According to r²SCAN, MgAl3 (P63/mmc) has a resistivity–mean free path product along the worst axis of 8.55 ×10⁻¹⁶ Ω m².
At the r²SCAN level, tetragonal Pt7ScSi2 (I4/mmm, No. 139) shows a resistivity–mean free path product along the worst axis of 27.6 ×10⁻¹⁶ Ω m².
At the r²SCAN level, TiPt7 (I4/mmm) shows a resistivity–mean free path product along the worst axis of 21.4 ×10⁻¹⁶ Ω m².
According to r²SCAN, monoclinic Zn4La3Ge4 (C2/m, No. 12) has a resistivity–mean free path product along the worst axis of 48.3 ×10⁻¹⁶ Ω m².
According to r²SCAN, monoclinic AuPtPdLa2 (P21/m, No. 11) has a resistivity–mean free path product along the worst axis of 30.7 ×10⁻¹⁶ Ω m².
At the r²SCAN level, orthorhombic Au3BaP (Cmcm, No. 63) shows a resistivity–mean free path product along the worst axis of 25.6 ×10⁻¹⁶ Ω m².
According to r2SCAN+rVV10, orthorhombic SnLa2Te5 (Pbam, No. 55) has a resistivity–mean free path product along the worst axis of 209 ×10⁻¹⁶ Ω m².
According to r²SCAN, monoclinic AuNbTi (P21/m, No. 11) has a resistivity–mean free path product along the worst axis of 27.6 ×10⁻¹⁶ Ω m².
At the r2SCAN+U level, trigonal NbSnTiO6 (P-31c, No. 163) shows a resistivity–mean free path product along the worst axis of 35.8 ×10⁻¹⁶ Ω m².
At the r²SCAN level, tetragonal AgMgScY (P4mm, No. 99) shows a resistivity–mean free path product along the worst axis of 23.9 ×10⁻¹⁶ Ω m².
At the r²SCAN level, tetragonal InTi2HfB (P4/mmm, No. 123) shows a resistivity–mean free path product along the worst axis of 69.2 ×10⁻¹⁶ Ω m².
At the r²SCAN level, tetragonal Cu2Pd9Mo (P4/mmm, No. 123) shows a resistivity–mean free path product along the worst axis of 13.8 ×10⁻¹⁶ Ω m².
According to r²SCAN, orthorhombic Pt2Ni5Sb (Fmmm, No. 69) has a resistivity–mean free path product along the worst axis of 10.5 ×10⁻¹⁶ Ω m² and a current spin polarisation P of 53 %.
According to r²SCAN, MoIr2Ge3 (Pmc21) has a resistivity–mean free path product along the worst axis of 31.5 ×10⁻¹⁶ Ω m².
According to r²SCAN, tetragonal AgZrMg2 (P4/mmm, No. 123) has a resistivity–mean free path product along the worst axis of 22.9 ×10⁻¹⁶ Ω m².
At the r²SCAN level, tetragonal Ga3ZnPt4Sr2 (P-4m2, No. 115) shows a resistivity–mean free path product along the worst axis of 26.3 ×10⁻¹⁶ Ω m².
At the r²SCAN level, orthorhombic Zn2La2Si3 (Cmcm, No. 63) shows a resistivity–mean free path product along the worst axis of 40.2 ×10⁻¹⁶ Ω m².
According to r2SCAN+rVV10, tetragonal La4CaTe5 (I4/m, No. 87) has a resistivity–mean free path product along the worst axis of 22.9 ×10⁻¹⁶ Ω m².
According to r²SCAN, α-titanium aluminum carbide 312 has a resistivity–mean free path product along the worst axis of 64.5 ×10⁻¹⁶ Ω m².
At the r²SCAN level, orthorhombic CoMn3V4 (Pmmm, No. 47) shows a resistivity–mean free path product along the worst axis of 18.2 ×10⁻¹⁶ Ω m² and a current spin polarisation P of 5 %.
At the r2SCAN+rVV10 level, rhombohedral Eu2PI (R-3m, No. 166) shows a resistivity–mean free path product along the worst axis of 202 ×10⁻¹⁶ Ω m² and a current spin polarisation P of 100 %.
At the r²SCAN level, orthorhombic Ga2Nb4N (Pbam, No. 55) shows a resistivity–mean free path product along the worst axis of 46.1 ×10⁻¹⁶ Ω m².
According to r²SCAN, tetragonal Al2Ni3V (P4/mmm, No. 123) has a resistivity–mean free path product along the worst axis of 27.8 ×10⁻¹⁶ Ω m².
At the r²SCAN level, tetragonal Zn9Cu4Ba (I4/mcm, No. 140) shows a resistivity–mean free path product along the worst axis of 16.1 ×10⁻¹⁶ Ω m².